Task: estimate the r²SCAN result for an O atom (neighbours Ga at 1.81 Å (which has 4 O), In at 2.06 Å (5 O), In at 2.37 Å (6 O); 2.35 Å from the defect) at interstitial H (charge -1; as H on metal; nearest metals In at 1.8 Å, In at 2.0 Å, Ga at 2.8 Å, In at 3.0 Å and Ga at 3.1 Å) in a-In-Ga-O (cation ratio In:Ga = 3:1) (remark: such values missed their lab check; a learned potential made the glass; usually not the lowest form at this charge).
Answer: ¹⁷O quadrupolar coupling constant C_Q 4.85 MHz and η (EFG) 0.72

Q: What does r²SCAN give for an O atom (bonded to 2 Ga and 2 Zn; 3.84 Å from the defect) at an O vacancy (charge +2; the missing O was bonded to 1 In, 2 Ga and 1 Zn; nearest metals Ga at 2.1 Å, Ga at 2.2 Å, In at 2.5 Å, Zn at 2.8 Å and Ga at 3.7 Å) in low-density amorphous InGaZnO$_{4}$ (5.53 g/cm³) (remark: such values missed their lab check; a learned potential made the glass)?
A: The ¹⁷O quadrupolar coupling constant C_Q is -3.30 MHz and the η (EFG) is 0.87.

Task: estimate the HSE06 on r2SCAN geometries result for an O atom (bonded to 1 In and 2 Ga; 3.31 Å from the defect) at an O vacancy holding one H (charge +1; as H on metal; the missing O was bonded to 1 In, 1 Ga and 1 Zn; nearest metals Ga at 1.7 Å, Zn at 1.9 Å, In at 2.9 Å, Zn at 3.5 Å and Ga at 3.5 Å) in amorphous indium gallium zinc oxide with an atomic ratio of In:Ga:Zn = 1:2:1 (remark: such values missed their lab check; a learned potential made the glass; includes a lasting rearrangement of the glass).
Answer: ¹⁷O quadrupolar coupling constant C_Q 5.59 MHz

Q: What does LAK on r2SCAN geometries give for an O atom (bonded to 4 In at 2.16 to 2.44 Å) in amorphous form of In$_{2}$O$_{3}$ (defect-free, melt-quenched sample 3) (remark: such values missed their lab check; a learned potential made the glass)?
A: The ¹⁷O quadrupolar coupling constant C_Q is 2.58 MHz.

Task: estimate the HSE06 on r2SCAN geometries result for an O atom (bonded to 1 In and 3 Zn; 3.72 Å from the defect) at an O vacancy holding two H (charge +2; as one H on metal and a hydroxyl; the missing O was bonded to 1 In and 2 Zn; nearest metals Zn at 1.9 Å, In at 2.2 Å, Zn at 2.4 Å, In at 3.1 Å and Zn at 3.6 Å) in amorphous indium gallium zinc oxide with an atomic ratio of In:Ga:Zn = 2:1:3 (remark: such values missed their lab check; a learned potential made the glass).
Answer: ¹⁷O quadrupolar coupling constant C_Q 4.48 MHz

Q: What does HSE06 on r2SCAN geometries give for an O atom (bonded to 2 Ga and 1 Zn; 3.11 Å from the defect) at an O vacancy (charge 0; the missing O was bonded to 1 In, 1 Ga and 1 Zn; nearest metals Zn at 1.7 Å, In at 1.8 Å, Ga at 2.4 Å, Zn at 2.9 Å and In at 3.2 Å) in amorphous In-Ga-Zn oxide (In:Ga:Zn = 2:1:2) (remark: such values missed their lab check; a learned potential made the glass)?
A: The ¹⁷O quadrupolar coupling constant C_Q is -5.24 MHz.

Task: estimate the r²SCAN result for an O atom (bonded to 3 Ga; 3.40 Å from the defect) at an O vacancy (charge +2; the missing O was bonded to 4 Ga; nearest metals Ga at 2.1 Å, Ga at 2.2 Å, Ga at 2.3 Å, Ga at 2.4 Å and Ga at 3.3 Å) in amorphous form of Ga$_{2}$O$_{3}$ (remark: such values missed their lab check; a learned potential made the glass).
Answer: ¹⁷O quadrupolar coupling constant C_Q 3.36 MHz and η (EFG) 0.24

Q: What does r²SCAN give for an O atom (bonded to 2 In, 1 Ga and 1 Zn; 3.11 Å from the defect) at an O vacancy (charge 0; the missing O was bonded to 3 In; nearest metals In at 1.8 Å, In at 1.8 Å, In at 2.1 Å, Ga at 3.6 Å and Zn at 3.7 Å) in amorphous indium gallium zinc oxide with an atomic ratio of In:Ga:Zn = 3:1:2 (remark: such values missed their lab check; a learned potential made the glass)?
A: The ¹⁷O quadrupolar coupling constant C_Q is 3.88 MHz and the η (EFG) is 0.42.

Task: estimate the HSE06 on r2SCAN geometries result for an O atom (bonded to 2 In and 1 Ga; 2.28 Å from the defect) at an O vacancy (charge +2; the missing O was bonded to 2 In, 1 Ga and 1 Zn; nearest metals Ga at 2.3 Å, In at 2.3 Å, In at 2.5 Å, Zn at 2.7 Å and In at 3.6 Å) in amorphous indium gallium zinc oxide with an atomic ratio of In:Ga:Zn = 4:1:1 (remark: such values missed their lab check; a learned potential made the glass; includes a lasting rearrangement of the glass).
Answer: ¹⁷O quadrupolar coupling constant C_Q 6.77 MHz

Task: estimate the r²SCAN result for an O atom (bonded to 3 In and 1 Zn; 2.82 Å from the defect) at interstitial H (charge -1; as a hydroxyl; nearest metals Zn at 2.3 Å, Ga at 2.4 Å, In at 2.6 Å, In at 2.6 Å and In at 2.9 Å) in amorphous indium gallium zinc oxide with an atomic ratio of In:Ga:Zn = 10:1:1 (remark: such values missed their lab check; a learned potential made the glass; it may ionize in a larger cell; metals trap two of the electrons, and in HSE06 such forms are almost never as stable as charge +1; includes a lasting rearrangement of the glass).
Answer: ¹⁷O quadrupolar coupling constant C_Q 2.59 MHz and η (EFG) 0.48

Q: What does LAK on r2SCAN geometries give for an O atom (bonded to 1 In, 1 Ga and 2 Zn; 2.74 Å from the defect) at interstitial H (charge -1; as a hydroxyl; nearest metals Ga at 2.3 Å, Zn at 2.4 Å, Zn at 2.5 Å, Zn at 2.5 Å and In at 3.1 Å) in amorphous indium gallium zinc oxide with an atomic ratio of In:Ga:Zn = 1:1:2 (remark: such values missed their lab check; a learned potential made the glass; it may ionize in a larger cell; metals trap two of the electrons, and in HSE06 such forms are almost never as stable as charge +1)?
A: The ¹⁷O quadrupolar coupling constant C_Q is -2.12 MHz.

Q: What does HSE06 on r2SCAN geometries give for an O atom (bonded to 2 In and 1 Ga; 2.62 Å from the defect) at an O vacancy (charge +2; the missing O was bonded to 1 In and 2 Ga; nearest metals Ga at 2.0 Å, In at 2.1 Å, Ga at 2.3 Å, Zn at 2.7 Å and In at 3.4 Å) in amorphous indium gallium zinc oxide with an atomic ratio of In:Ga:Zn = 3:1:1 (remark: such values missed their lab check; a learned potential made the glass)?
A: The ¹⁷O quadrupolar coupling constant C_Q is 4.53 MHz.

Task: estimate the LAK on r2SCAN geometries result for an O atom (bonded to 2 In and 2 Ga; 2.80 Å from the defect) at an O vacancy (charge +2; the missing O was bonded to 1 In and 2 Ga; nearest metals In at 2.2 Å, Ga at 2.2 Å, Ga at 2.3 Å, In at 3.4 Å and Zn at 3.4 Å) in amorphous indium gallium zinc oxide with an atomic ratio of In:Ga:Zn = 2:3:1 (remark: such values missed their lab check; a learned potential made the glass).
Answer: ¹⁷O quadrupolar coupling constant C_Q -2.61 MHz

Task: estimate the LAK on r2SCAN geometries result for an O atom (bonded to 3 Ga and 1 Zn; to 2 Ga and 1 Zn without the defect; 2.59 Å from the defect) at interstitial H (charge -1; as H on metal; nearest metals Ga at 1.7 Å, Ga at 1.7 Å, Ga at 2.8 Å, Ga at 3.1 Å and Zn at 3.3 Å) in amorphous indium gallium zinc oxide with an atomic ratio of In:Ga:Zn = 2:1:1 (remark: such values missed their lab check; a learned potential made the glass; usually not the lowest form at this charge).
Answer: ¹⁷O quadrupolar coupling constant C_Q -3.65 MHz

Q: What does HSE06 on r2SCAN geometries give for an O atom (bonded to 4 Zn; 3.81 Å from the defect) at interstitial H (charge -1; as a hydroxyl; nearest metals Ga at 2.3 Å, Zn at 2.4 Å, Ga at 2.7 Å, Ga at 2.8 Å and Zn at 2.9 Å) in a-Ga-Zn-O (cation ratio Ga:Zn = 1:2) (remark: such values missed their lab check; a learned potential made the glass; metals trap two of the electrons, and in HSE06 such forms are almost never as stable as charge +1)?
A: The ¹⁷O quadrupolar coupling constant C_Q is -2.78 MHz.

Q: What does r²SCAN give for an O atom (bonded to 3 In; 2.65 Å from the defect) at interstitial H (charge +1; as a hydroxyl; nearest metals In at 2.6 Å, In at 2.7 Å, In at 2.9 Å, In at 3.0 Å and In at 3.2 Å) in a-In-Zn-O (cation ratio In:Zn = 5:1) (remark: such values missed their lab check; a learned potential made the glass)?
A: The ¹⁷O quadrupolar coupling constant C_Q is 5.11 MHz and the η (EFG) is 0.37.

Q: What does LAK on r2SCAN geometries give for an O atom (bonded to 1 Ga and 3 Zn; 3.15 Å from the defect) at interstitial H (charge +1; as a hydroxyl; nearest metals Ga at 2.3 Å, Zn at 2.6 Å, Ga at 2.7 Å, Zn at 2.9 Å and Zn at 3.1 Å) in a-Ga-Zn-O (cation ratio Ga:Zn = 1:5) (remark: such values missed their lab check; a learned potential made the glass)?
A: The ¹⁷O quadrupolar coupling constant C_Q is 2.14 MHz.

Task: estimate the LAK on r2SCAN geometries result for an O atom (bonded to 3 In and 1 Zn; 2.14 Å from the defect) at interstitial H (charge +1; as a hydroxyl; nearest metals Zn at 2.7 Å, In at 2.7 Å, In at 2.9 Å, Zn at 3.0 Å and In at 3.2 Å) in a-In-Zn-O (cation ratio In:Zn = 2:1) (remark: such values missed their lab check; a learned potential made the glass).
Answer: ¹⁷O quadrupolar coupling constant C_Q 3.47 MHz

Q: What does r2SCAN with semicore states give for an O atom (bonded to 3 Ga at 1.82 to 1.91 Å) in amorphous indium gallium zinc oxide with an atomic ratio of In:Ga:Zn = 2:2:1 (defect-free, melt-quenched sample 5) (remark: such values missed their lab check; a learned potential made the glass; the sign means little, as η is near 1)?
A: The ¹⁷O quadrupolar coupling constant C_Q is -2.59 MHz.

Task: estimate the r²SCAN result for an O atom (bonded to 3 Ga; 3.42 Å from the defect) at an O vacancy holding two H (charge +2; as one H on metal and a hydroxyl; the missing O was bonded to 2 Ga and 2 Zn; nearest metals Ga at 1.8 Å, Zn at 2.2 Å, Ga at 2.3 Å, Zn at 2.5 Å and Ga at 3.2 Å) in a-Ga-Zn-O (cation ratio Ga:Zn = 5:1) (remark: such values missed their lab check; a learned potential made the glass).
Answer: ¹⁷O quadrupolar coupling constant C_Q 6.07 MHz and η (EFG) 0.57

Q: What does LAK on r2SCAN geometries give for an O atom (neighbours Ga at 1.94 Å (which has 5 O), In at 2.01 Å (5 O), In at 2.06 Å (4 O); 3.83 Å from the defect) at interstitial H (charge -1; as H on metal; nearest metals In at 1.9 Å, In at 1.9 Å, In at 2.8 Å, In at 3.0 Å and In at 3.3 Å) in a-In-Ga-O (cation ratio In:Ga = 2:1) (remark: such values missed their lab check; a learned potential made the glass; usually not the lowest form at this charge; includes a lasting rearrangement of the glass)?
A: The ¹⁷O quadrupolar coupling constant C_Q is 4.14 MHz and the η (EFG) is 0.69.

Task: estimate the r²SCAN result for an O atom (bonded to 4 In; 2.74 Å from the defect) at interstitial H (charge -1; as a hydroxyl; nearest metals Zn at 2.5 Å, In at 2.5 Å, In at 2.5 Å, In at 2.7 Å and Zn at 2.9 Å) in amorphous indium gallium zinc oxide with an atomic ratio of In:Ga:Zn = 4:2:3 (remark: such values missed their lab check; a learned potential made the glass; it may ionize in a larger cell; metals trap two of the electrons, and in HSE06 such forms are almost never as stable as charge +1).
Answer: ¹⁷O quadrupolar coupling constant C_Q -2.24 MHz and η (EFG) 0.59

Q: What does LAK on r2SCAN geometries give for an O atom (bonded to 2 In and 1 Ga; 2.80 Å from the defect) at an O vacancy holding one H (charge -1; as H on metal; the missing O was bonded to 1 In and 2 Ga; nearest metals Ga at 1.9 Å, Ga at 2.1 Å, In at 2.2 Å, In at 3.5 Å and Ga at 3.7 Å) in amorphous In-Ga oxide (In:Ga = 1:1) (remark: such values missed their lab check; a learned potential made the glass; metals trap two of the electrons, and in HSE06 such forms are almost never as stable as charge +1)?
A: The ¹⁷O quadrupolar coupling constant C_Q is 5.01 MHz.

Q: What does HSE06 on r2SCAN geometries give for an O atom (bonded to 1 Ga and 2 Zn; 3.84 Å from the defect) at an O vacancy (charge +2; the missing O was bonded to 1 Ga and 2 Zn; nearest metals Zn at 1.9 Å, Ga at 2.4 Å, Zn at 2.5 Å, Ga at 2.8 Å and Zn at 3.6 Å) in amorphous indium gallium zinc oxide with an atomic ratio of In:Ga:Zn = 1:3:6 (remark: such values missed their lab check; a learned potential made the glass)?
A: The ¹⁷O quadrupolar coupling constant C_Q is 4.68 MHz.

Task: estimate the HSE06 on r2SCAN geometries result for an O atom (bonded to 1 In and 2 Ga at 1.81 to 2.22 Å) in amorphous indium gallium zinc oxide with an atomic ratio of In:Ga:Zn = 1:4:1 (defect-free, melt-quenched sample 2) (remark: such values missed their lab check; a learned potential made the glass).
Answer: ¹⁷O quadrupolar coupling constant C_Q 4.70 MHz